Simulation summary

According to r2SCAN, a (001)-oriented slab of Mo (molybdenum) (approximately 8 Å thick) has a work function of 4.21 eV.
According to HSE06, the (110) surface of TiW3 (Fm-3m) (8.9 Å film) has a work function of 4.88 eV.
At the r2SCAN+SOC level, a (010)-oriented orthorhombic InMgSr3 surface (#63) (thickness t = 11.0 Å) shows a work function of 2.53 eV.
According to r2SCAN+SOC, a (100)-oriented tetragonal Ga2ZnPt2 surface (#127) (thickness t = 13.9 Å) has a work function of 4.95 eV.
At the PBEsol level, a (100)-oriented tetragonal PdMnYSi2 surface (#119) (thickness t = 6.0 Å) shows a work function of 4.21 eV.
At the r2SCAN level, a (110)-oriented tetragonal In3PtSc4 surface (#123) (thickness t = 9.1 Å) shows a work function of 3.75 eV.
According to LDA, a (001)-oriented orthorhombic PdSr2 surface (#62) (thickness t = 9.6 Å) has a work function of 1.20 eV.
At the r2SCAN level, a (100) film of Sr2RhCuO6 (about 10 Å thick, with N for the outermost O) shows a work function of 4.94 eV.
According to HSE06, the (101) surface of Ru2PtGa3 (P4/mmm) (8.6 Å film) (remark: doubtful) has a work function of 4.06 eV.
At the PBEsol level, a (110)-oriented cubic AuLa2Ge surface (#225) (thickness t = 7.9 Å) shows a work function of 3.14 eV.
At the r2SCAN+rVV10 level, a (001)-oriented monoclinic SnPd6Mg5 surface (#10) (thickness t = 19.9 Å) shows a work function of 4.25 eV.
At the r2SCAN+SOC level, the (11-20) surface of La2Pd2SiAs (P-6m2) (6.4 Å film) shows a work function of 3.45 eV.